Calculations on KRbTl₂O₂ (space group No. 8) (-2.4% biaxial (010) strain at constant perpendicular cell length) with r2SCAN yield a calculated minimum vertical band gap of 2.100 eV.
With LC-ωPBE, we obtain for KAlTe₂ (space group No. 15) a calculated minimum vertical band gap of 7.805 eV.